Cl in C2/m, no. 12
functional: r²SCAN+D3(BJ)
structural energy difference relative to the I4̄3m form: -100.5 meV per atom